Calculated properties

compound, method, remark, result
Mo(C2H5)F5* + H* → MoF5* + C2H6* step on the (110) surface of Mo, harmonic transition-state theory on optB88-vdW//rev-vdW-DF2, "the same calculation in rev-vdW-DF2 missed its lab check on barriers; only an estimate, as no saddle converged; a reactant or product has no intact minimum", "common logarithm of the rate constant of the back reaction in s⁻¹ per site, at 300 °C and unit coverages -5.2"
reaction C2* → 2 C* on Si/Ti-terminated C54-TiSi2(131) (axes a < b < c), harmonic transition-state theory on r2SCAN+rVV10//rev-vdW-DF2, the same calculation in rev-vdW-DF2 missed its lab check on barriers; the surface itself rearranges; the saddle has no imaginary mode on a rigid slab; a much lower path may exist, "common logarithm of the rate constant of the back reaction in s⁻¹ per site, at 300 °C and unit coverages 2.3"
the reaction Mo(NH)Cl4* → Mo(NH)Cl3* + Cl* on Mo/N-terminated β-Mo2N(001), harmonic transition-state theory on r2SCAN+rVV10//rev-vdW-DF2, the same calculation in rev-vdW-DF2 missed its lab check on barriers; the program warned about an electronic state, "common logarithm of the rate constant of the back reaction in s⁻¹ per site, at 300 °C and unit coverages 3.9"
bond-breaking step that turns adsorbed AlH2Cl into adsorbed AlHCl plus hydrogen adatom on Al/Ni-terminated NiAl(110), harmonic transition-state theory on r2SCAN+rVV10//rev-vdW-DF2, the same calculation in rev-vdW-DF2 missed its lab check on barriers, "common logarithm of the rate constant of the back reaction in s⁻¹ per site, at 300 °C and unit coverages 9.7; log10 of the reaction probability per incident gas molecule at 300 °C 0.0"